tetragonal In₈Cu₄Ca (#139) by DFT-r2SCAN → ΔHf -0.1 eV/atom